DFT results

Within r²SCAN+rVV10, Rb2PbCeSe4 (P2/m) is found to have a volume of 32.3 Å³/atom.